Computed values

Formula & Space group & System & Method & Remark & Surface energy [J m⁻²] \\
\hline
Sc$_{2}$SnO & P3$_{1}$21 & (11$\bar{2}$0) face & r²SCAN & - & 1.2 \\
Ru$_{2}$TaIn & Fm$\bar{3}$m & (210) face & r2SCAN+rVV10 & - & 3.0 \\
Sr$_{3}$BeO$_{4}$ & Pbcm & (100) face & r2SCAN+rVV10 & perhaps lowered by a distortion & 0.8 \\
RhCuAs & Pnma & (201) face & r²SCAN & - & 0.9 \\
ScPd$_{5}$Sn & P4/mmm & (113) face & r²SCAN & - & 1.5 \\
V$_{2}$Pd$_{2}$N & R$\bar{3}$m & (0001) face & r²SCAN & - & 1.2 \\
CdSn$_{2}$As$_{2}$ & R$\bar{3}$m & (01$\bar{1}$5) face & r2SCAN+rVV10 & - & 0.6 \\
TlLa7GaAl7O24 & R3 & (11-23) surface & r²SCAN & - & 1.5 \\
ScZr$_{2}$PS$_{4}$ & R$\bar{3}$m & (0001) face & r²SCAN & - & 0.1 \\
ε-bismuth sesquioxide & - & (110) face & r²SCAN & - & 0.2 \\
Y$_{3}$Ni$_{2}$Si$_{3}$ & Cmcm & (010) face, spin polarisation off & r²SCAN & - & 1.0 \\
Pb$_{2}$Te$_{3}$ & C2/c & (22$\bar{1}$) face & r2SCAN+rVV10 & - & 0.3 \\
Li4BaCa2Si2N6 & C2/m & (100) surface & r²SCAN & perhaps lowered by a distortion & 0.7 \\
K14Zn3As6O & R-3 & (0001) surface & r2SCAN+rVV10 & - & 0.2 \\
LaAlBr$_{6}$ & P$\bar{1}$ & (010) face & r²SCAN & - & 0.0 \\
W$_{3}$PtC$_{2}$ & P$\bar{6}$m2 & (10$\bar{1}$0) face & r²SCAN & - & 3.1 \\
chalcopyrite zinc silicon diarsenide & - & (101) face & r²SCAN & - & 0.8 \\
titanium disilicide & Cmmm & (010) face & r²SCAN & - & 1.4 \\
CaSi$_{4}$O$_{9}$ & P321 & (20$\bar{2}$1) face & r²SCAN & - & 1.2 \\
Zn4Sb2Te3 & P2221 & (120) surface & r2SCAN+rVV10 & - & 0.4 \\
Pt$_{2}$GaSi$_{3}$ & R3m & (01$\bar{1}$8) face & r²SCAN & - & 1.2 \\
zinc titanium nitride & Pm & (001) face & r2SCAN+rVV10 & may be polar & 1.9 \\
cesium magnesium triiodide & P6$_{3}$/mmc & (21$\bar{3}$1) face & r2SCAN+rVV10 & - & 0.2 \\
WB$_{6}$O$_{12}$ & R$\bar{3}$ & (02$\bar{2}$1) face & r²SCAN & - & 0.4 \\